| compound | space group | method | remark | result | experiment |
|---|---|---|---|---|---|
| ScCo4Ga3 | P4/mmm | r2SCAN meta-GGA | metallic, and in good metals electrons carry most of the heat | ratio of bulk to shear moduli (K/G) 1.64; longitudinal sound velocity 5.75 km s⁻¹; vt 3.33 km s⁻¹; Debye sound velocity vD 3.70 km s⁻¹; Debye temperature 475 K; amorphous limit of the lattice thermal conductivity 1.3 W/m-K | - |
| Y2CuAu3 intermetallic | P4mm | r2SCAN meta-GGA | - | unscreened Drude plasma energy 4.56 eV; smallest eigenvalue of the unscreened plasma frequency tensor 4.37 eV; lowest-energy plasmon 11.07 eV; negative of the ratio of the real to the imaginary part of the permittivity at 633 nm 0.09; solar absorptance of an opaque sample 48 %; light transmittance τv of a 10 nm layer 29 % | - |
| CuSeO3 | P-1 | r²SCAN+U | - | formation energy from the elements -0.88 eV atom⁻¹ | CuSeO3 (orthorhombic, Pbca): formation enthalpy -431.5 kJ/mol, or -0.8944 eV/atom (298 K) |
| CaZrB4 | P6/mmm | r2SCAN meta-GGA | - | volume-normalized absorption cross section of a small nanosphere in water (400–700 nm) 14 μm²/μm³; volume-normalized absorption cross section of a small nanosphere in water (700–1350 nm) 8.2 μm²/μm³ | - |